DFT results

In$_{5}$AlP$_{4}$Sb$_{2}$ (space group P3m1), +1.5% uniaxial strain parallel to [1-100] by r2SCAN → strain energy per atom 1.175 meV atom⁻¹, σ$_{uniaxial}$ (tensile > 0) 1.055 GPa
MgSc$_{2}$Pd$_{3}$ (space group P4/mmm), +3.6% uniaxial strain parallel to [110] by PET-OMat-S (machine-learned potential) → strain energy per atom 6.680 meV atom⁻¹, σ$_{uniaxial}$ (tensile > 0) 3.398 GPa